Calculated properties

Formula; Space group; System; Functional; Magnetic moment per atom [μB/atom]
Ba2UMnS2O4; I4/mmm; -; HSE; 0.50
CoPt3; -; (111) film, about 11 Å thick, with Fe for the outermost Co; HSE; 0.96